amorphous HfO2-Al2O3 (molar ratio 90.1:9.9) by r2SCAN with HSE06's shift (remark: a learned potential made the glass) => calculated Tauc band gap 5.502 eV, refractive index at a wavelength of 633 nm 2.043
amorphous Ta36Zr28Y20Sc16 oxide by r2SCAN+rVV10 (remark: a learned potential made the glass) => harmonic heat capacity at 500 K 0.452 J/g·K, harmonic heat capacity at 600 K 0.467 J/g·K
amorphous HfO2-TiO2-Al2O3 (molar ratio 80.4:13.8:5.8) by r2SCAN+rVV10 (remark: a learned potential made the glass; this method failed its lab check; its conductivities tend to be low) => thermal conductivity (Allen-Feldman, 100 K) 0.400 W/m-K, thermal conductivity (Allen-Feldman, 150 K) 0.566 W/m-K, thermal conductivity (Allen-Feldman, 200 K) 0.696 W/m-K, thermal conductivity (Allen-Feldman, 250 K) 0.794 W/m-K, thermal conductivity (Allen-Feldman, 400 K) 0.956 W/m-K, thermal conductivity (Allen-Feldman, 500 K) 1.01 W/m-K
amorphous Hf60Sc30Al10 oxynitride with 31% N by r2SCAN+rVV10 (remark: a learned potential made the glass) => harmonic heat capacity at 500 K 0.384 J/g·K, harmonic heat capacity at 600 K 0.397 J/g·K
amorphous In52Sn48 oxide by r2SCAN+rVV10 (remark: a learned potential made the glass; this method failed its lab check; its conductivities tend to be low) => Allen–Feldman thermal conductivity κ_AF at 300 K 0.778 W/m-K, thermal diffusivity (300 K) 0.316 mm²/s
amorphous Se53Ge38In9 by r2SCAN+rVV10 (remark: a learned potential made the glass; its conductivities tend to be high) => Cahill minimum lattice thermal conductivity at 300 K 0.36 W/m-K, Cahill minimum lattice thermal conductivity κ_min at high temperature 0.37 W/m-K, longitudinal acoustic (LA) sound velocity v_LA 2.85 km/s, transverse speed of sound 1.54 km/s
amorphous Fe55B20Co20Ta5 by r2SCAN (remark: a learned potential made the glass) => harmonic heat capacity at 100 K 0.205 J/g·K, harmonic heat capacity at 150 K 0.291 J/g·K, harmonic heat capacity at 200 K 0.343 J/g·K, harmonic heat capacity at 250 K 0.376 J/g·K, harmonic heat capacity at 300 K 0.397 J/g·K, harmonic heat capacity at 400 K 0.422 J/g·K
amorphous Fe75B20Zr5 by r2SCAN (remark: a learned potential made the glass) => harmonic heat capacity at 100 K 0.226 J/g·K, harmonic heat capacity at 150 K 0.323 J/g·K, harmonic heat capacity at 200 K 0.381 J/g·K, harmonic heat capacity at 250 K 0.417 J/g·K, harmonic heat capacity at 300 K 0.441 J/g·K, harmonic heat capacity at 400 K 0.469 J/g·K
amorphous Te68Sb25Ge7 by r2SCAN+rVV10 (remark: a learned potential made the glass) => harmonic heat capacity at 100 K 0.172 J/g·K, harmonic heat capacity at 150 K 0.188 J/g·K, harmonic heat capacity at 200 K 0.195 J/g·K, harmonic heat capacity at 250 K 0.198 J/g·K, harmonic heat capacity at 300 K 0.200 J/g·K, harmonic heat capacity at 400 K 0.202 J/g·K
amorphous Cu61Si39 by r2SCAN (remark: a learned potential made the glass) => mass density (ρ) 6.292 g/cm³, average coordination number 10.443, average bond length 2.522 Å, formation energy per atom (E_form) 0.100 eV atom⁻¹
amorphous Si0.59Ca0.18Mg0.15B0.08O0.53N0.73 by r2SCAN+rVV10 (remark: a learned potential made the glass) => average bond length 1.944 Å, formation energy per atom (E_form) -1.914 eV atom⁻¹
amorphous Ta2O5-La2O3 (molar ratio 84:16) by r2SCAN+rVV10 (remark: a learned potential made the glass) => clamped-ion relative permittivity 4.19, static relative permittivity 20.2
amorphous Hf0.62Si0.38O0.98N0.68 by r2SCAN+rVV10 (remark: a learned potential made the glass) => Cahill minimum lattice thermal conductivity at 300 K 0.99 W/m-K, Cahill minimum lattice thermal conductivity κ_min at high temperature 1.1 W/m-K, longitudinal acoustic (LA) sound velocity v_LA 5.24 km/s, transverse speed of sound 2.77 km/s
amorphous Si84Ti10Y6 oxynitride with 28% N by a learned potential => mass density (ρ) 2.757 g/cm³, number of atoms per unit volume 74.972 atoms/nm³, average cation coordination number 4.195
amorphous Ta94Ga6 oxide by r2SCAN with HSE06's shift (remark: a learned potential made the glass) => calculated Tauc band gap 4.605 eV, refractive index at a wavelength of 633 nm 2.064
amorphous Sb19Ge12Te38Se31 by r2SCAN+rVV10 (remark: a learned potential made the glass) => mass density (ρ) 5.23 g/cm³